DFT results

Within rev-vdW-DF2//r2SCAN+rVV10, the reaction SiH2Cl2(g) → SiHCl2* + H* (dissociative adsorption) at two neighbouring rebonded atoms at a step's foot (bare Si and bare Si) on otherwise hydrogen-covered silicon (001)-(2×1) surface with SB steps in the rebonded configuration (lateral cell area of 4.73 nm²) (remark: not checked against measurements) is found to have an adsorption energy of the reactant before it reacts (negative values mean binding) of -0.40 eV and a reaction energy relative to the separated reactants of -2.66 eV.